Task: estimate the PBEsol ΔSCF on r²SCAN+rVV10 geometries result for a C atom (in C7H18NSi, which has no bond to the surface; bonded to 2 H and 2 C; one of 2 alike) of reacted trimethyl(pyrrolidino)silane (turned into C7H18NSi (with H from the slab, with no bond to the surface)) on am-SiO2 with a surface OH concentration of 4.1 per nm² (surface coverage 0.69 nm⁻²) (remark: not checked against measurements; one small patch, and a learned potential made the glass; the surface is metastable, as it has a lower form; other products may be lower).
Answer: core-level C 1s binding-energy shift (relative to C bonded to 2 H and 2 C in gaseous SiMe3(NC4H8)) 0.10 eV

Task: estimate the r²SCAN ΔSCF on r²SCAN+rVV10 geometries result for a C atom (in C4F5; bonded to 2 C and F) of reacted hexafluorobutadiene (split into C4F5 (on Hf and O) and F (on Hf)) on fluorinated (001)-oriented m-HfO2 slab with 7.6 bridge-bonded F atoms per nm² (surface coverage 0.95 nm⁻²) (remark: not checked against measurements; one of several forms of this termination; the surface is metastable, as it has a lower form; other products may be lower).
Answer: ΔEB(C 1s) relative to C(2 C, F) in gaseous C4F6 -0.87 eV, initial-state part of the C 1s shift (relative to C bonded to 2 C and F in gaseous C4F6) 0.40 eV and final-state (screening) part of the C 1s shift (relative to C bonded to 2 C and F in gaseous C4F6) -1.27 eV